DFT results

isolated neutral Sb–Lu diatomic system, lowest electronic state found, head-on collision, vs. center-of-mass energy; scalar-relativistic Hartree-Fock (remark: not checked against measurements); distance of closest approach (at 1000 eV): 0.736 Å; distance of closest approach (at 3000 eV): 0.541 Å
the gas-phase reaction Sc(Me-amd)Cp2 → ScHCp2 + CH3NC(CH3)NCH2, Me-amd: N,N'-dimethylacetamidinate; RPBE//PBE0-D3(BJ) (remark: not checked against measurements); reaction enthalpy at 298 K: 252.2 kJ/mol
oxygen vacancy in a stack of (010)-oriented monoclinic HfO$_{2}$ between two Mo(110) electrodes, d = 2.2 Å from the electrode's outermost plane, interface 2, 2 Hf + 1 Mo coordination, 9.4×10¹³ cm^-2; DFT-HSE06 (remark: one site in one model); number of Bader electrons that the electrode gains from the defect: 0.77
gaseous CuC8H17N2 in the saturated vapor over solid Cu2(iPr-amd)2, molecular crystal, space group C2/c, 4 formula units per primitive cell; r²SCAN+rVV10//rev-vdW-DF2 (remark: the same calculation in rev-vdW-DF2 missed its lab check on differences between like compounds; melting and decomposition are ignored; a very soft mode may overstate the entropy and pressure); mole fraction (at the temperature where the vapor pressure is 1 Torr): 9.2e-18
clean CoSi$_{2}$(111) terminated by a Si-Co-Si trilayer, reaction BuSH → SBu* + H* (by S-H scission; BuSH = butanethiol), lateral cell area: 1.10 nm²; optB88-vdW//r²SCAN+rVV10 (remark: r2SCAN+rVV10 missed its lab check on barriers); activation barrier (from the adsorbed state): 0.47 eV; transition-state energy (relative to the separated reactants): -0.64 eV
S_Mo defect in a free-standing 2H-MoS$_{2}$ monolayer; DFT-HSE06 (remark: such values missed their lab check); transition level above valence band (+1/0): 0.28 eV; transition level below conduction band (+1/0): 1.94 eV; transition level relative to the vacuum level (+1/0): -6.10 eV; transition level above valence band (0/-1): 1.55 eV; transition level below conduction band (0/-1): 0.67 eV; transition level relative to the vacuum level (0/-1): -4.82 eV
Zn and Mo co-doped wurtzite GaN (12.5% and 4.17% of cation sites, respectively), 0 GPa, one Ga$_{40}$Zn$_{6}$Mo$_{2}$N$_{48}$ quasirandom supercell, spatially uniform +P to −P switching through P6_3/mmc; r²SCAN+rVV10 (remark: this method missed its lab check; real films switch at far lower fields); intrinsic coercive field from the path's steepest slope (forward): 30.3 MV/cm; intrinsic coercive field from the path's steepest slope (backward): 31.1 MV/cm
adsorbed NH$_{2}$ on Si-terminated Mo$_{3}$Si(110); r²SCAN+rVV10//rev-vdW-DF2 (remark: the same calculation in rev-vdW-DF2 missed its lab check); formation energy (against NH3(g) and H2(g)): -0.90 eV
beta-ZrF$_{4}$ ($\bar{1}$11), reaction Zr(HCOO)* + 3 F* → Zr vacancy + ZrF3(HCOO)(g) at a top Zr atom (originally bonded to 6 F), lateral cell area of 1.80 nm²; HSE06-D3(BJ)//r²SCAN+rVV10 (remark: not checked against measurements); desorption energy of the etch product: 2.52 eV
gaseous Me2CO, name: acetone; ωB97X-D3(BJ); zero-point energy: 2.291 eV
a free-standing (001) film of 8 cation layers cut from monoclinic (P21/c) Hf0.5Zr0.5O2, Hf and Zr in alternate planes, with 2 × (O replaced by 2 F) on each face per 27 Å² cell; HSE06 on r²SCAN+rVV10 geometries (remark: not checked against measurements; the k-mesh can miss a band edge); ionisation energy (face with the higher vacuum level): 10.37 eV; ionisation energy (face with the lower vacuum level): 10.26 eV; electron affinity (face with the higher vacuum level): 4.93 eV; electron affinity (face with the lower vacuum level): 4.83 eV; calculated band gap (counting any surface states): 5.44 eV
carbon-doped oxide (SiCOH) with one CH3 for every three Si (amorphous Si$_{30}$C$_{10}$O$_{55}$H$_{30}$ model), one Ne atom; rev-vdW-DF2 on r²SCAN+rVV10 geometries (remark: not checked against measurements; the glass is a bond-switching model); barrier to permeation (highest point of the easiest path through the glass, relative to the free gas, median over 5 cells): 0.21 eV; barrier to diffusion (highest point of the easiest path through the glass, relative to the lowest site, median over 5 cells): 0.31 eV